DFT results

r2SCAN run on B at the coincidence interface of Rh(111) with Ta-terminated WC-type TaN(0001), most stable site, one solute atom per 1.00 nm², matched at 16:13 surface cells, rotated by 13.9°, TaN strained by 1.5% and 1.5% (remark: an idealized interface, with no sites tried inside the TaN) finished: shortest B-Rh distance from the solute = 2.00 Å, Bader charge of the B solute = 0.26 e, Voronoi volume of the B solute = 8.6 Å³
r2SCAN run on B at the coincidence interface of Rh(111) with Ti-terminated TiN(111), most stable site, one solute atom per 1.00 nm², matched at 16:13 surface cells, rotated by 13.9°, TiN strained by -0.4% and -0.4% (remark: an idealized interface, with no sites tried inside the TiN) finished: shortest B-Rh distance from the solute = 2.01 Å, Bader charge of the B solute = 0.26 e, Hirshfeld magnetic moment of the B solute = 0.00 μB, Voronoi volume of the B solute = 8.5 Å³